DFT results

Mn2CdCl6 (P-31m, #162) | r²SCAN+U+rVV10 | TN: 7.4 K | molecular-field ordering temperature: 14 K | Curie–Weiss temperature: 12 K | magnon bandwidth W: 2.8 meV | maximum spin-wave velocity: 0.14 km/s | minimum magnon velocity v_min: 0.11 km/s
MgSrGe (P-62m, #189) | r2SCAN | magnitude of e²qQ/h at the Mg site: 3.77 MHz | highest Mg NQR frequency: 1.01 MHz